Simulation summary

compound & space group & theory & result \\
\hline
Hf$_{3}$Te$_{5}$ & P$\bar{1}$ & r2SCAN+rVV10 & theoretical density 8.49 g/cm³; decomposition energy ΔE$_{d}$ (compound minus competing phases) 4 meV/atom; atomisation energy per atom 5.01 eV/atom; DOS at E$_{F}$ 0.36 per eV per atom \\
SrCaZrTe$_{4}$ & P2/m & r²SCAN & elastic shear modulus 18 GPa; E 45 GPa \\